DFT results

Formula, Symmetry, System, Theory, V/N [Å³/atom]
AlBGa2P4, R3m, -, PET-OMat-S (machine-learned potential), 18.5
Al2BInN4, P-42m, at 10 GPa, PBEsol, 9.8
AlMgPb2Y, P3m1, -, N12, 26.6
Li3SbSe4, P-43m, -, PBEsol, 31.3
Ga3GdO6, R3, +2.4% uniaxial strain along [0001], r2SCAN, 10.9
Mo3Ru, P4/mmm, -, OFR2, 15.0
HfAlC2, P4/mmm, -, vdW-DF-cx, 11.4
Si3As4, P-43m, -, r2SCAN, 21.6